Task: estimate the r2SCAN result for La$_{2}$SeS$_{2}$ (space group Pnma, #62) (gap: G0W0, wavelength: 589, thickness: 500).
Answer: calculated Kane energy of the transition across the least direct gap 0.00 eV

Q: What does r²SCAN+D4 give for gold bromide (AuBr) (space group Cmcm, #63) (gap: HSE06, wavelength: 589, thickness: 500)?
A: The calculated Kane energy of the transition across the least direct gap is 1.06 eV.

Task: estimate the r2SCAN result for Pb2Hg4CdF10 (space group I4/mmm) (gap: HSE06, wavelength: 589, thickness: 500).
Answer: calculated Kane energy of the transition across the least direct gap 2.28 eV

Q: What does r2SCAN give for sodium calcium hydride (Na$_{2}$CaH$_{4}$) (space group Cmmm, #65) (gap: G0W0, wavelength: 589, thickness: 500)?
A: The calculated Kane energy of the transition across the least direct gap is 0.04 eV.

Task: estimate the r²SCAN+U result for LiCoVSiO$_{6}$ (space group C2, #5) (gap: HSE06, wavelength: 589, thickness: 500).
Answer: calculated Kane energy of the transition across the least direct gap 0.03 eV

Q: What does r²SCAN+rVV10 give for LuWN3 (space group R3c) (gap: HSE06, wavelength: 589, thickness: 500)?
A: The calculated Kane energy of the transition across the least direct gap is 0.99 eV.

Task: estimate the r²SCAN+rVV10 result for Na$_{2}$Sr(OH)$_{2}$S·6H$_{2}$O (space group P4mm, #99) (gap: HSE06, wavelength: 589, thickness: 500).
Answer: calculated Kane energy of the transition across the least direct gap 1.07 eV

Task: estimate the r2SCAN result for perovskite LaRhO$_{3}$ (gap: HSE06, wavelength: 589, thickness: 500).
Answer: calculated Kane energy of the transition across the least direct gap 0.00 eV